Simulation summary

Formula; Space group; System; Method; Remark; E_f [eV]
Zr4SnC2Se; P-6m2; neutral Zr vacancy (site 2 of 2), 32-atom cell, from the pure elements; BLYP; doubtful: it includes the strain energy of another functional's geometry; 3.48
Ba5Pd2Sn; Fmmm; neutral Pd vacancy (site 2 of 2), 32-atom cell, from the pure elements; DFT-PBEsol; -; 1.39
Mg1 O3 Zn2; P3̄m1, No. 164; neutral antisite Zn on the Mg sublattice, 48-atom supercell, elemental reference states; DFT-r2SCAN; -; 2.86
Al4 Ni5 Zr1; P4/mmm, No. 123; neutral missing Ni atom (site 2 of 3), 40-atom supercell, elemental reference states; PET-OMat-S (machine-learned potential); -; 1.54
Ge1 V6 W1; Amm2, No. 38; neutral missing vanadium atom (site 1 of 4), 32-atom supercell, elemental reference states; DFT-HSE06; doubtful: it includes the strain energy of another functional's geometry; 2.96
ordered Sn₀.₅Ge₀.₂₅Si₀.₂₅; P6̄m2, No. 187; neutral Li at an interstitial site, 32-atom supercell, elemental reference states; DFT-PBEsol; -; -0.26
NbW3S5Se3; P3m1; neutral S vacancy (site 2 of 5), 36-atom cell, from the pure elements; DFT (LDA); doubtful: it includes the strain energy of another functional's geometry; 3.94
ordered In₀.₈₇₅Ga₀.₁₂₅P₀.₈₇₅Sb₀.₁₂₅; Cm, No. 8; neutral P self-interstitial, 32-atom supercell, elemental reference states; DFT (LDA); doubtful: it includes the strain energy of another functional's geometry; 1.97
As6 Ga6 In1 Sb1; Cm, No. 8; neutral missing Ga atom (site 3 of 6), 42-atom supercell, elemental reference states; DFT-r2SCAN; doubtful; 3.67
Au1 Ni1 Zn6; P4/mmm, No. 123; neutral O at an interstitial site, 32-atom supercell, elemental reference states; SOGGA; doubtful: it includes the strain energy of another functional's geometry; 0.27
Ba2Rh; P-3m1; neutral Rh interstitial, 36-atom cell, Rh-rich; DFT-PBEsol; doubtful: the cells may differ in a second way, such as a distortion that only some of them made, so their differences needn't come from the stated change; 0.79
Mo3 Ta1 W8; C2/m, No. 12; neutral antisite Ta on the Mo sublattice (next to 2 Mo and 6 W), 36-atom supercell, elemental reference states; GAM; doubtful: it includes the strain energy of another functional's geometry; -0.37
ordered Hf₀.₇₅Zr₀.₂₅S₁.₂₅Te₀.₇₅; Pm, No. 6; neutral missing Hf atom (4-fold site), 24-atom supercell, elemental reference states; BEEF-vdW; doubtful: it includes the strain energy of another functional's geometry; 5.05
Cu6 Pd1; R3̄m, No. 166; neutral missing Pd atom, Cu-rich environment, 28 atoms per supercell; r2SCAN+rVV10; -; 1.18
Ir1 O5 Sr1 Zn1; C2/c, No. 15; neutral antisite Sr on the Zn sublattice, 32-atom supercell, elemental reference states; r2SCAN+D3(BJ); doubtful: it includes the strain energy of another functional's geometry; -1.38
ordered CuIn₀.₅Al₀.₅S₀.₅Se₁.₅; P1, No. 1; neutral missing S atom, 40-atom supercell, elemental reference states; WC; doubtful: it includes the strain energy of another functional's geometry; 2.92
IrIn5; Pmma; neutral In vacancy (site 3 of 4), 24-atom cell, In-rich; r2SCAN+SOC; doubtful: it includes the strain energy of another functional's geometry; 0.82
Ir9 Ni1 Ti2; P4/mmm, No. 123; neutral missing Ir atom (site 3 of 4), 48-atom supercell, elemental reference states; DFT-HSE06; doubtful: it includes the strain energy of another functional's geometry; 3.18
Cu1 F3; Im3̄, No. 204; neutral F self-interstitial, F-rich environment, 32 atoms per supercell; r2SCAN+D4; doubtful: the cells may differ in a second way, such as a distortion that only some of them made, so their differences needn't come from the stated change; 1.72
Cd1 I2; -; neutral missing I atom in a sheet, I-rich environment, 36 atoms per supercell; DFT-HSE06; doubtful: it includes the strain energy of another functional's geometry; 2.87
Al1 Mo1 Ti2; P4/mmm, No. 123; neutral missing Mo atom, 32-atom supercell, elemental reference states; DFT-HSE06; doubtful: it includes the strain energy of another functional's geometry; 2.82
ordered Sn₀.₂₅Ge₀.₇₅S₀.₅Se₀.₅; R3m, No. 160; neutral missing Ge atom (site 2 of 3), 32-atom supercell, elemental reference states; DFT (LDA); doubtful: it includes the strain energy of another functional's geometry; 0.68
La1 Mg9 Sc2; C2/m, No. 12; neutral missing Mg atom (10-fold site), 36-atom supercell, elemental reference states; BEEF-vdW; doubtful: it includes the strain energy of another functional's geometry; 0.97
As1 Li1 Sn1; R3̄m, No. 166; neutral antisite Sn on the As sublattice, 24-atom supercell, elemental reference states; PBEsol+D3; doubtful: it includes the strain energy of another functional's geometry; 0.94
Ga2 Hf1 Pd3; P3̄m1, No. 164; neutral missing Ga atom (next to 3 Ga, 3 Hf and 8 Pd), 36-atom supercell, elemental reference states; DFT-r2SCAN; -; 1.20
Hf1 Ni1 Si1; R3̄m, No. 166; neutral antisite Hf on the Ni sublattice (7-fold site), 36-atom supercell, elemental reference states; r2SCAN+rVV10; doubtful: it includes the strain energy of another functional's geometry; 5.66
Bi1 Mg1 Pt6; P4/mmm, No. 123; neutral antisite Bi on the Pt sublattice (next to 4 Bi and 8 Pt), 32-atom supercell, elemental reference states; DFT-r2SCAN; -; 2.94
B1 O3 Tl3; P6₃/m, No. 176; neutral missing B atom, 28-atom supercell, elemental reference states; DFT-HSE06; doubtful: it includes the strain energy of another functional's geometry; 9.77
As4 B5 Sb1; R3m, No. 160; neutral missing B atom (site 3 of 5), 30-atom supercell, elemental reference states; DFT (LDA); doubtful: it includes the strain energy of another functional's geometry; 2.33
Ga3 Hf3 Sb3 Ti7; P6̄2m, No. 189; neutral missing Sb atom, 32-atom supercell, elemental reference states; DFT-r2SCAN; -; 3.93
Bi1 Li4 Rb2 Sb1; Pmm2, No. 25; neutral antisite Li on the Sb sublattice, 32-atom supercell, elemental reference states; SevenNet-0 (machine-learned potential); -; 2.85
Ge8 Ni3 Pd2 Ru3; Pm, No. 6; neutral antisite Ge on the Ni sublattice (site 2 of 3), 32-atom supercell, elemental reference states; DFT (LDA); doubtful: it includes the strain energy of another functional's geometry; 1.95